Computed values

## InGaZnO4 (indium gallium zinc oxide) (space group P2/m), defect pair of Al at the Zn position and a vacant In site (Al_Zn–Va_In), ordered cations, ground-state configuration in each charge state
DD-r2SCAN results
remark: the supercell may bias an open shell's anisotropy; not checked against measurements
lowest eigenvalue of the elastic dipole tensor in charge state -1, with the Fermi level at the VBM (positive for lattice expansion): -8.2 eV
intermediate principal value of the elastic dipole tensor (positive = expansive) for charge state -1, Fermi level at the VBM: -4.3 eV
largest principal value of the elastic dipole tensor in charge state -1 with the Fermi level at the VBM (positive for lattice expansion): -1.0 eV

## HfZrO4 (hafnium zirconate) (space group Pc), defect pair of W at the Hf position and interstitial O (W_Hf–O_i), atomically ordered alloy, global-minimum geometry for each charge state q
DD-r2SCAN results
remark: not checked against measurements
lowest eigenvalue of the elastic dipole tensor in charge state +2, with the Fermi level at the VBM (positive for lattice expansion): -9.9 eV
intermediate principal value of the elastic dipole tensor (positive = expansive) for charge state +2, Fermi level at the VBM: 6.8 eV
largest principal value of the elastic dipole tensor in charge state +2 with the Fermi level at the VBM (positive for lattice expansion): 8.7 eV

## α-Al2O3 (space group R-3c), Mn on Al's site, in its lowest form at each charge
r2SCAN results
remark: the supercell may bias an open shell's anisotropy; not checked against measurements
lowest eigenvalue of the elastic dipole tensor in charge state +1, with the Fermi level at the VBM (positive for lattice expansion): -0.5 eV
intermediate principal value of the elastic dipole tensor (positive = expansive) for charge state +1, Fermi level at the VBM: -0.5 eV
largest principal value of the elastic dipole tensor in charge state +1 with the Fermi level at the VBM (positive for lattice expansion): 7.7 eV

## bixbyite diindium trioxide, Li at the In position (Li_In), global-minimum configuration found for each charge state
DD-r2SCAN results
remark: not checked against measurements
lowest eigenvalue of the elastic dipole tensor in charge state -2, with the Fermi level at the VBM (positive for lattice expansion): -0.2 eV
intermediate principal value of the elastic dipole tensor (positive = expansive) for charge state -2, Fermi level at the VBM: 0.7 eV
largest principal value of the elastic dipole tensor in charge state -2 with the Fermi level at the VBM (positive for lattice expansion): 1.3 eV